{"formula": "MoO2(C2H5)F adsorbed on Mo(110)", "xc": "rev-vdW-DF2", "remark": "some starts fell apart, so it may be short-lived", "shortest bond between an Mo atom of the adsorbate and an Mo atom of the surface [Å]": 2.54, "shortest adsorbate-to-substrate C–Mo bond distance [Å]": 2.59, "shortest adsorbate-to-substrate H–Mo bond distance [Å]": 2.07, "shortest adsorbate-to-substrate O–Mo bond distance [Å]": 2.09, "r(Mo–C) within the adsorbate [Å]": 2.16, "r(C–H) within the adsorbate [Å]": 1.16}